DFT results

crystal  symmetry  theory  ΔE_f [eV atom⁻¹]
tetragonal RhFe6Si  P4/mmm  DFT-r2SCAN  -0.13
LaNi4Cu8  I4/mmm  DFT-r2SCAN  -0.07
cubic Co3Ta3C  Fd-3m  DFT-r2SCAN  -0.30
tetragonal Bi2La7SbN2  I4/mmm  r2SCAN+rVV10  -1.25